First-principles data

r²SCAN run on Zn₂Ga₄Al₅ (space group P1̄) finished: orbital-resolved DOS at E_F for Zn 3d (eV⁻¹ per Zn atom) = 0.013, orbital-resolved DOS at E_F for Ga 4s (eV⁻¹ per Ga atom) = 0.095, orbital-resolved DOS at E_F for Ga 4p (eV⁻¹ per Ga atom) = 0.25, orbital-resolved DOS at E_F for Al 3p (eV⁻¹ per Al atom) = 0.23
r2SCAN+U run on Mn₇F₁₈ (space group P1̄) finished: electron effective mass m* = 5.20 m_e